First-principles data

crystal & system & theory & remark & E_seg relative to a substitutional site in bulk CoSi2 (negative if bound) [eV] \\
\hline
Ni substituting for Co at the Σ5 (310)[001] symmetric tilt grain boundary in fluorite CoSi2 & substituting on the most open Co site, one solute atom per 0.89 nm² & r²SCAN & not checked against measurements & -0.01 \\
Cl substituting for Co at the coincidence interface of Si-terminated CoSi2(111) with N-terminated wurtzite AlN(000-1) & solute at the most compressed of the Co sites, 1.10 nm² of interface per solute, matching 9:13 surface unit cells, rotated 13.9°, AlN at 0.7% and 0.7% strain & r²SCAN & not checked against measurements; an idealized interface, with no sites tried inside the AlN; may depend strongly on the coverage & -0.31 \\